Within TASK on r2SCAN geometries, monoclinic β-Ga<sub>2</sub>O<sub>3</sub> (C2/m) with 2.5% of the Ga atoms replaced by W (9.5×10²⁰ cm⁻³) (periodic supercell, dopant charge state q = 0, site next to 6 O, undoped r2SCAN cell parameters, SOC not included) (remark: not checked against measurements) is found to have a calculated mean energy of the second-lowest majority-spin W d level in the gap (above the valence band edge) of 3.78 eV, a calculated bottom of the second-lowest majority-spin W d level in the gap (above the valence band edge) of 3.77 eV, a calculated top of the second-lowest majority-spin W d level in the gap (above the valence band edge) of 3.78 eV, a filling of the second-lowest majority-spin W d level in the gap of 100 % and a share on W of the second-lowest majority-spin W d level in the gap of 79 %.